Calculated properties

1. ordered PbGe$_{0.5}$Si$_{4.5}$ (P3m1): DFT-r2SCAN volume per atom 23.1 Å3/atom
2. wolframite-type GaTaO$_4$, +0.5% uniaxial strain along [100]: HSE06+BSE (remark: doubtful: the k-points may have missed a band edge, or a crossing of bands) binding energy of the first direct exciton 0.561 eV
3. MgZn2SSe2 (I-4m2): DFT-r2SCAN unit-cell parameter a 3.995 Å, lattice constant c 17.06 Å, calculated density 4.209 g/cm³, average nearest-neighbor distance 2.425 Å, minimum first-shell distance around Se 2.453 Å, longest center-to-vertex distance in the Se coordination polyhedron 2.541 Å
4. MgNb$_2$Si$_2$ (P4/mbm): DFT-HSE06 lowest zone-centre optic mode frequency (negative when imaginary) 127.1 cm-1
5. ordered InP$_{0.4}$As$_{0.4}$Sb$_{0.2}$ (Imm2): DFT-r2SCAN (remark: without LO-TO splitting) highest-frequency Γ mode without LO–TO splitting 315 cm-1
6. Al2S2IBr (Cm), +1.2% shear strain between [010] and [100]: rev-vdW-DF2 computed E$_g$^dir 1.686 eV
7. ordered BaCaSi$_{0.5}$Ge$_{0.5}$Se$_4$ (Pm): DFT-HSE06 computed bandgap energy 2.60 eV
8. CdMg4S2Se3 (R3m): r2SCAN+D3(BJ)-ATM relative permittivity ε$_r$ (electronic contribution, averaged over directions) 4.370, directionally averaged long-wavelength refractive index 2.091, Δn (n$_e$ − n$_o$) -0.008
9. ordered Ga$_{0.4}$Al$_{0.6}$P$_{0.6}$Sb$_{0.4}$ (R3m): DFT-PBEsol volume per atom 23.5 Å3/atom
10. Hf$_2$Pd$_3$Ag (P4mm), -0.5% uniaxial strain along [001]: MS2 density of electronic states g(E) within roughly 0.2 eV on either side of the Fermi level 0.378 states/eV per atom
11. ZrMoN$_2$ (Pmmn): HISS+SOC computed bandgap energy 0.00 eV
12. BN (P-6m2), +1.5% uniaxial strain along [0001]: rVV10 ΔE vs. the undeformed cell 0.200 meV/atom, σ (uniaxial, tension positive) 0.504 GPa
13. Mo$_3$Rh (Immm): r2SCAN+SOC ΔE$_f$ 0.10 eV/atom
14. monoclinic S1 Sb2 Se1 Te1 (No. 11): HLE16 computed bandgap energy 0.71 eV
15. ordered GaAlTe$_{1.5}$S$_{0.5}$Se (P1): DFT-PBEsol ΔE$_f$ -0.50 eV/atom
16. alpha-LiIO$_3$, at 2.5 GPa: DFT-r2SCAN unit-cell parameter a 5.389 Å, lattice constant c 4.944 Å, calculated density 4.857 g/cm³, average nearest-neighbor distance 1.859 Å, minimum first-shell distance around O 1.814 Å, longest center-to-vertex distance in the O coordination polyhedron 2.084 Å; vs observed: LiIO3 (E2_3, P63) at ambient pressure: a = 5.48, c = 5.17 Å; LiIO3 (P63) at ambient pressure: density 4.502 g/cm³ (305 K)
17. MgY$_2$GeO$_6$ (R-3): DFT-r2SCAN ΔE$_f$ -3.15 eV/atom
18. Nb$_3$Ru$_6$MnFe$_2$ (Immm): DFT-PBEsol (remark: doubtful: the average over energy may be far from the value at the Fermi level itself, and can even change the other way) density of electronic states g(E) within roughly 0.4 eV on either side of the Fermi level 0.790 states/eV per atom
19. PdPtSn$_2$S$_8$ (P-1), +3.6% biaxial strain in the (100) plane: TASK computed E$_g$^dir 1.098 eV
20. LaSc3O6 (R3): DFT-HSE06 computed bandgap energy 6.06 eV
21. Si$_6$C$_3$Sn$_2$Ge (Fmm2): DFT-PBEsol highest Γ-point phonon frequency of the simulation cell 695.9 cm-1, ΔH$_{mix}$ relative to Si$_2$CSn (Fmm2) and Si$_2$CGe (Fmm2) -0.058 meV/atom
22. ZrVSb (I4/mmm): DFT-r2SCAN ΔE$_f$ -0.54 eV/atom
23. Ag2CaSnCl6 (R3): DFT-r2SCAN volume per atom 26.6 Å3/atom
24. BaCO$_3$ (Imm2): DFT-r2SCAN lowest zone-centre optic mode frequency (negative when imaginary) 58.22 cm-1